Simulation summary

clean Si(100)-p(2×2) buckled-dimer surface after addition of 8.5 H atoms per nm², recoil ejection of H from the surface, kick along the outward normal to the H atom, which has 1 H-Si bond to the surface and is outermost, 1.18 nm² cell at 0 K by r²SCAN → length of the H-Si bond anchoring it to the surface prior to recoil 1.49 Å, atoms-in-molecules (AIM) charge on the kicked H before the impulse -0.61 e